Calculated properties

(101) surface of α-cristobalite SiO2 with 4.9 Q³ silanols/nm², band of the Si-O stretch of O bonded to Hf and Si (mixed with the Hf-O stretch of O bonded to Hf and Si; one mode per cell) at the reacting site before the step O-HfCl3* + H2 → O-HfHCl2* + HCl (earlier: HfCl4 binds at O-H and loses Cl as HCl), A_cell = 1.6 nm² by HSE06-D3(BJ) (remark: not checked against measurements) → IR intensity per cell with the field normal to the surface 330 km/mol